self-diffusion along a grain boundary in fcc Ag (Σ9 symmetric tilt, plane (221), axis [1-10]) by DFT (PBEsol) (remark: the same calculation in r2SCAN missed its lab check; may depend on the cell's width) -> E<sub>m</sub>^SIA along [11-4] for Ag 0.44 eV